With DFT-PBE, we obtain for AlN (F-43m, #216) (external pressure of 3 GPa) a H − HWZ of 21.94 meV/atom.
Calculations on CdS (P63/mmc) (at 3 GPa) with DFT-PBE yield a H − HWZ of 88.67 meV/atom.
With DFT-r2SCAN, we obtain for GaSb (R-3m, #166) (external pressure of 2 GPa) a H − HWZ of 74.84 meV/atom.